DFT results

| Compound | Symmetry | Case | Functional | Remark | Result |
|---|---|---|---|---|---|
| Rb₂InBiCl₆ | #146 | - | HSE | - | calculated bandgap energy 2.69 eV |
| GeS₂ | #122 | +2.4% biaxial strain in the (110) plane, other dimensions held | MACE-MPA-0 (machine-learned potential) | - | lowest zone-centre optic mode frequency (negative when imaginary) 82.34 cm-1 |
| BaSr₂InO | #123 | - | r²SCAN | - | volume per atom 29.9 Å³ per atom |
| ordered Ba₀.₅Ca₀.₅S | #166 | on the lattice of SrCaS2 | r²SCAN-L | - | calculated direct band gap 2.547 eV |
| Ta₃In | #223 | at 6 GPa | HSEsol+SOC | without LO-TO splitting | ω_max(Γ) 227 cm-1 |
| LiCuS | #216 | - | SG4 | - | electron effective mass m* 0.19 mₑ |
| LiNbOsSi | #216 | - | SevenNet-l3i5+D3(BJ) (machine-learned potential) | - | polycrystalline shear modulus in the Voigt-Reuss-Hill approximation 22.71 GPa; Hill-averaged Young's modulus 66.80 GPa; elastic stiffness coefficient c11 388.9 GPa; elastic stiffness coefficient c12 380.1 GPa; elastic stiffness coefficient c44 56.35 GPa; Poisson's ratio (Voigt–Reuss–Hill average) 0.471 |
| In2Al3AsBi4 | R3m | - | GGA-PBEsol | without LO-TO splitting | ω_max(Γ) 292 cm-1 |